ωB97M-V//ωB97X-D3(BJ) run on gaseous TiCl(NH3), name: amminechlorotitanium (remark: spin-contaminated) finished: Ti 4s AO contribution to the excess-electron MO (optimized anion) = 44 %, H 1s AO contribution to the excess-electron MO (optimized anion) = 9 %, Ti 3d AO contribution to the excess-electron MO (optimized anion) = 9 %, N 2s AO contribution to the excess-electron MO (optimized anion) = 6 %, added-electron orbital character not attributable to occupied free-atom shells (geometry-optimized anion) = 32 %, root-mean-square (RMS) radius of the orbital occupied by the extra electron in the geometry-optimized anion = 3.4 Å
ωB97M-V//ωB97X-D3(BJ) run on gaseous TiCl(NH2), name: amidochlorotitanium finished: Ti 4s AO contribution to the excess-electron MO (optimized anion) = 57 %, Ti 3d AO contribution to the excess-electron MO (optimized anion) = 34 %, added-electron orbital character not attributable to occupied free-atom shells (geometry-optimized anion) = 8 %, root-mean-square (RMS) radius of the orbital occupied by the extra electron in the geometry-optimized anion = 2.3 Å
ωB97M-V//ωB97X-D3(BJ) run on gaseous TiOCl, name: chlorooxotitanium finished: Ti 4s AO contribution to the excess-electron MO (optimized anion) = 60 %, Ti 3d AO contribution to the excess-electron MO (optimized anion) = 18 %, added-electron orbital character not attributable to occupied free-atom shells (geometry-optimized anion) = 18 %, root-mean-square (RMS) radius of the orbital occupied by the extra electron in the geometry-optimized anion = 2.2 Å